LDA predicts that a (010)-oriented surface of HfSiO4 [Cmmm] (13.0 Å film) (remark: doubtful: it includes the strain energy of another functional's geometry) has a surface energy of 1.65 J/m².
PBEsol gives the (10-11) surface of trigonal Te [P3121] (19.2 Å film) a surface energy of 0.30 J/m².
rigid-ion Morse (force field) gives a (001)-oriented surface of TiO2 [Pnma] (4.5 Å film) (remark: doubtful) a surface energy of 0.76 J/m². When TiO2 (rutile, P42/mnm) is measured, the mean surface energy is 2.2 J/m² (calorimetry).
SevenNet-0 (machine-learned potential) gives a (010)-oriented surface of ordered NbAs0.5P0.5 [Imm2] (5.1 Å film) a surface energy of 1.88 J/m².
RPBE gives a (100)-oriented surface of monoclinic GaAlO3 [C2/m] (11.5 Å film) (remark: doubtful: it includes the strain energy of another functional's geometry) a surface energy of 0.57 J/m².
PBEsol gives a (100)-oriented surface of AgBiSCl2 [Cmcm] (6.0 Å film) a surface energy of 0.34 J/m².
PBEsol gives a (0001)-oriented surface of beta-Si3N4 (7.3 Å film) (remark: doubtful: it includes the strain energy of another functional's geometry) a surface energy of 2.88 J/m². In the lab, Si3N4 (phase not stated) shows a mean surface energy of 1.8 J/m² (clean powder surface).
PBEsol predicts that a (010)-oriented surface of IrPtGeSi [Pmc2_1] (12.2 Å film) has a surface energy of 2.13 J/m².
r²SCAN gives the (10-10) surface of MgGdGa [P-62m] (18.8 Å film) (remark: doubtful: it includes the strain energy of another functional's geometry) a surface energy of 1.27 J/m².
WC predicts that the (11-20) surface of HfZr [P-6m2] (6.3 Å film) (remark: doubtful: it includes the strain energy of another functional's geometry) has a surface energy of 1.91 J/m².
SevenNet-0 (machine-learned potential) predicts that a (110)-oriented surface of fcc Co (12.2 Å film) has a surface energy of 2.27 J/m². Measurements on Co (Fm-3m) find a mean surface energy of 2.282 J/m² (high temperature, near melting point).
r²SCAN+rVV10 predicts that a (110)-oriented surface of VNbO4 [I4_1md] (4.7 Å film) (remark: doubtful: it includes the strain energy of another functional's geometry) has a surface energy of 1.30 J/m².